diffusion of the pair of substitutional O and a vacancy on N sites along the Σ11 (113)[1-10] symmetric tilt grain boundary in rock-salt TiN by RPBE (remark: not checked against measurements) -> segregation energy referenced to the identical defect in bulk TiN (negative values favor segregation) -0.65 eV